DFT results

Compound	Space group	Case	Functional	Remark	Result
reaction Ti(CH3)2Cp2* → Ti(CH3)2(Cp)* + (Cp)* on Si-terminated C54-TiSi2(111) precovered with 5.5 I per nm²	-	1.82 nm² cell	r²SCAN+rVV10//rev-vdW-DF2	the same calculation in rev-vdW-DF2 missed its lab check on clean surfaces' barriers; DFT didn't follow the whole path	energy of the transition state relative to the gas-phase reactant 0.75 eV
hydroxylated cubic bixbyite Y2O3(111) (3.1 bridging OH/nm²)	-	C atom (in C2H6Al; bonded to 3 H and Al; C-Al 1.99 Å) of the adsorbed product of the step O-H* + AlMe3 → O-AlMe2* + CH4, coverage 0.52 per nm²	PBEsol ΔSCF on r²SCAN+rVV10 geometries	not checked against measurements; the product may have lower forms	core-level C 1s binding-energy shift (relative to C bonded to 3 H and Al in gaseous AlMe3) -1.97 eV
single Au adatom at a triangular-microfacet step edge (B step) on the (111) face of Rh	-	-	transition-state theory on RPBE with PBEsol's prefactor	the same calculation in r2SCAN+rVV10 missed its lab check on barriers	rate per path of hopping along the step's foot (25 °C) 100000 s⁻¹; rate per path of hopping along the step's foot (100 °C) 2.9e+06 s⁻¹; rate per path of hopping along the step's foot (250 °C) 1.3e+08 s⁻¹; rate per path of hopping along the step's foot (400 °C) 1.1e+09 s⁻¹
monoclinic HfO2	P21/c	pair made of substitutional carbon on the oxygen site and substitutional magnesium on the hafnium site, charge +1, spin 1/2, on the O site with 3 Hf at a mean 2.08 Å, about C1 symmetry, nucleus: C with 2 O at 1.41 to 1.43 Å, 1 Mg at 2.16 Å and 2 Hf at 2.40 to 2.66 Å, part of the defect and with the most spin	DD-PBE0 on HSE06 geometries	-	isotropic ¹³C hyperfine coupling a 84.0 MHz; axial ¹³C hyperfine coupling b (A∥ = a + 2b) 67.5 MHz; net spin on the atom (in its Voronoi cell) 0.594 electrons
polar orthorhombic (Pca21) ZrO2 with Sr on 3.12% of the cation sites and Nb on 6.25% of the cation sites	-	stress-free, one quasi-random Zr29Nb2SrO64 cell, single domain, axis 1 the long one and 3 along the polarization as counted from fluorite	PBEsol	not checked against measurements	elastic constant C44 78 GPa; elastic constant C55 80 GPa; elastic constant C66 115 GPa
ZnO	-	substitutional vanadium on the zinc site, charge +1, spin 1, about C3v symmetry, nucleus: O with 4 Zn at 1.97 to 2.01 Å, 3.15 Å from the atom with the most spin	r²SCAN on HSE06 geometries	in a test radical the isotropic part was over 25% off the all-electron value	isotropic ¹⁷O hyperfine coupling a -0.03 MHz; axial ¹⁷O hyperfine coupling b (A∥ = a + 2b) -0.29 MHz
F on O's site in amorphous In-Ga-Zn oxide (In:Ga:Zn = 1:3:2)	-	at an O site originally bonded to Ga at 1.82 Å, Ga at 1.83 Å, Zn at 1.99 Å	DD-PBE0	a learned potential made the glass; not checked against measurements; one site in one model	Fermi level, counted upwards from the conduction band minimum, at which the ion takes two electrons and parts into a neutral O vacancy and a distant ion (charge +1) -0.51 eV
Ru(10-10) with its terrace covered by 6.5 Cl per nm²	-	etch step *RuO2 + *Cl → RuO2Cl(g) (the Ru is an adatom, and takes Cl from the terrace), 0.92 nm² cell	rev-vdW-DF2//r²SCAN+rVV10	not checked against measurements; its electronic state is in doubt; r2SCAN+rVV10's magnetism here may be an artefact; the open-shell product is less sure	reaction energy (to the separated products) 5.19 eV; desorption energy of the gaseous product 4.97 eV
beta-Ga2O3	-	substitutional phosphorus on the oxygen site, on the O site with 3 Ga neighbours at a mean 1.91 Å, net spin 0 μB at charge +3 and 1 μB at charge +2, in a metastable form at charge +3	DD-r²SCAN	it has rearranged away from the named sites; a lower electronic state was found; one charge is never the lowest (negative U); such values missed their lab check	vertical photoionization energy (electron release from charge +2) 4.68 eV
amorphous Ta2O5 with one added Ga atom	-	mean over cells' lowest sites	DD-PBE0 on r²SCAN geometries	not checked against measurements; a learned potential made the glass; a charge between them is left out, as it didn't stay on the guest	transition level above valence band (+3/+1) 3.87 eV
GaN	-	pair made of substitutional cadmium on the gallium site and substitutional indium on the gallium site, charge 0, spin 1/2, about Cs symmetry, nucleus: In with 4 N at 2.10 to 2.11 Å, part of the defect, 5.15 Å from the atom with the most spin	r²SCAN on HSE06 geometries	the isotropic part lacks core polarization	isotropic ¹¹⁵In hyperfine coupling a -83.9 MHz; axial ¹¹⁵In hyperfine coupling b (A∥ = a + 2b) 5.28 MHz
Pt	Fm-3m	Mg on Pt's site at the top of the slip by 1/6[11-2] on (111)	r2SCAN	-	Bader charge of Mg (on the site nearest the fault plane) 1.66 e; distance from Mg to its nearest atom (on the site nearest the fault plane) 2.747 Å; Bader charge of Mg (far from the fault) 1.66 e; distance from Mg to its nearest atom (far from the fault) 2.758 Å; relaxation volume (far from the fault) -0.6 Å³
gaseous Hf(O)H	-	name: hydridooxohafnium	B2GP-PLYP-D3(BJ)//ωB97X-D3(BJ)	this method's mean absolute error is over its lab check's limit	adiabatic electron affinity 1.42 eV
Ag(111) surface carrying 10.4 adsorbed bromine atoms per nm², with no termination before adsorption	-	reaction Br(g) → Br(surface), 0.86 nm² cell	r²SCAN+rVV10	this method missed its lab check; a rebuilt layer, which a real surface needn't reach	mean reaction energy (from zero up to this coverage) -2.61 eV
reaction Ir(acac)(CO)2* → Ir(acac)(CO)* + CO* on Ir(211) precovered with 1.6 acac per nm²	-	1.82 nm² cell, acac: acetylacetonate	harmonic transition-state theory on optB88-vdW//rev-vdW-DF2	the same calculation in rev-vdW-DF2 missed its lab check on clean surfaces' barriers; the layer has a lower arrangement that the search missed; the layer rearranges into a higher form than its reference, and a lower one may exist; the search may have missed a lower arrangement of the layer; may be too fast, as any rise to the separated fragments isn't counted	log10 of the reaction probability per collision from the gas (300 °C, if the layer doesn't block it) 0.0
a free-standing (111) film of 2 cation layers cut from polar orthorhombic (Pca21) Hf0.5Zr0.5O2	-	polar axis c, Hf and Zr in alternate planes, 1×2 cell, with 1 × (O²⁻ added on the positive face and O²⁻ taken off on the negative face) per 91 Å² cell	r²SCAN+rVV10	not checked against measurements; it may have no barrier to the lower form; only metastable	energy above the lowest structure found for this film 265 meV per cation